Computed values

## orthorhombic barium metasilicate [P2_12_12_1]
r²SCAN results
calculated energy band gap: 5.36 eV

## olivine LiMgAsO4
HSE results
calculated energy band gap: 5.81 eV

## orthorhombic K2PbTe2 [Cmc2_1]
HSE results
calculated energy band gap: 1.51 eV

## tetragonal AgIn3Sb2Te2 [P-4m2]
HSE results
calculated energy band gap: 0.39 eV

## monoclinic KCu3Te2 [C2/m]
r2SCANh results
calculated energy band gap: 1.43 eV

## BaMg6Hg2 [P4/mmm]
r²SCAN results
calculated energy band gap: 0.00 eV

## monoclinic Cu2ZnGeTeS3 [Cm]
HSE results
calculated energy band gap: 1.13 eV

## Na3ScBr6 [P-31c]
HSE results
calculated energy band gap: 4.80 eV

## monoclinic ordered AgAlSe0.5S1.5 [C2]
HSE results
calculated energy band gap: 2.95 eV

## tetragonal Cu2Sn [P4/nmm]
r2SCAN+rVV10 results
calculated energy band gap: 0.00 eV

## orthorhombic Mg2AsN3 [Cmc2_1]
HSE results
calculated energy band gap: 4.16 eV

## rhombohedral Bi2SeS2 [R-3m]
HSE results
calculated energy band gap: 1.22 eV

## Hf7SiO16 [P1]
HSE results
calculated energy band gap: 6.11 eV

## orthorhombic KLaSi(CN2)4 [P2_12_12]
evGW0 results
calculated energy band gap: 7.40 eV

## rhombohedral ScInTe3 [R3m]
HSE results
calculated energy band gap: 1.22 eV

## MnPt7 [Fm-3m]
r2SCAN+rVV10 results
calculated energy band gap: 0.00 eV